Within PBEsol on HSE06 geometries, Mg on Si's site next to Sc on Si's site in 4H-SiC (P63mc) (4H polytype, charge 0, spin 3/2, on the hexagonal site of Si and the quasi-cubic site of Si, about Cs symmetry) (remark: the ground state is unsure) is found to have a total net spin on carbon atoms of 2.63 electrons, a total net spin on magnesium atoms of 0.11 electrons, a total net spin on scandium atoms of 0.08 electrons and a total net spin on silicon atoms of 0.18 electrons.